{"formula": "SnGe11", "sg": "Pmm2, #25", "case": "neutral tin on the germanium site (site 5 of 7), 24-atom cell", "xc": "BLYP", "mean density of states in a window of roughly ±0.4 eV centred on E_F [states/eV per atom]": 0.046}
{"formula": "Hf2PdAl3", "sg": "P63/mmc", "xc": "HISS", "mean density of states in a window of roughly ±0.4 eV centred on E_F [states/eV per atom]": 0.566}
{"formula": "Zr3AlC2 MAX phase", "xc": "HSE06", "mean density of states in a window of roughly ±0.4 eV centred on E_F [states/eV per atom]": 0.219}
{"formula": "CuIn2Sn2", "sg": "C2/c, #15", "xc": "r2SCAN", "mean density of states in a window of roughly ±0.4 eV centred on E_F [states/eV per atom]": 0.397}
{"formula": "Sn2Sb3O10", "sg": "C2/m, #12", "xc": "r2SCAN", "remark": "doubtful: the average over energy may be far from the value at the Fermi level itself, and can even change the other way", "mean density of states in a window of roughly ±0.4 eV centred on E_F [states/eV per atom]": 0.185}
{"formula": "LaSc3Al8", "sg": "Cm, #8", "case": "substitutional titanium on the scandium site (next to 12 Al, 3 La and 1 Sc), 1 in 9", "xc": "PBEsol", "mean density of states in a window of roughly ±0.4 eV centred on E_F [states/eV per atom]": 0.599}
{"formula": "Ta2WVS8", "sg": "P-6m2", "xc": "TM", "remark": "doubtful", "mean density of states in a window of roughly ±0.4 eV centred on E_F [states/eV per atom]": 0.409}
{"formula": "In3Te4", "sg": "R-3m, #166", "case": "substitutional tungsten on the indium site (site 1 of 2), 1 in 12", "xc": "rVV10", "mean density of states in a window of roughly ±0.4 eV centred on E_F [states/eV per atom]": 0.494}